Computed values

According to rev-vdW-DF2//r2SCAN+rVV10, the reaction C4H7O2* → C4H7O* + O* at a full inhibitor layer of butanoic acid (bound by nPrCOOH → C4H7O2* + ½ H2; 5.6 per nm²) on clean TiN(100) (simulation cell cross-section 1.78 nm²) (remark: r2SCAN+rVV10 missed its lab check on layers' densities and losses; the products may lie far above their lowest places) has a reaction energy with products adsorbed of 2.20 eV.